DFT results

| Formula | Space group | Case | Theory | Result |
|---|---|---|---|---|
| Cr2CaB6 | No. 71 | neutral vacant B site (site 2 of 2), 27-atom host supercell, chemical potentials taken from the elemental phases | SevenNet-0 (machine-learned potential) | formation energy 1.98 eV |
| PdLuLiGe | No. 216 | Zr-for-Lu substitution, 1 out of 8 | BEEF-vdW | calculated largest E_g near the Fermi energy 0.408 eV; calculated energy gap between occupied and unoccupied states 0.000 eV |